Calculated properties

titanium aluminide (TiAl) in P4/mmm, tetragonal, boron trapped by the aluminum vacancy, 8 Ti and 4 Al around the boron atom | r2SCAN (remark: run without spin, though r2SCAN would give the crystal moments) | d_min(B-Ti): 2.72 angstrom | d_min(B-Al): 2.82 angstrom | off-centre distance of boron from the closest ideal aluminum site (vacated): 0.00 angstrom
titanium (Ti) in P6_3/mmc, hexagonal, interstitial boron diffusion, rate-limiting transition state for 3D diffusion, B adjacent to 6 Ti | r2SCAN | d_min(B-Ti): 2.08 angstrom | distance from B to the nearest ideal Ti lattice site: 1.47 angstrom | jump length of B: 2.32 angstrom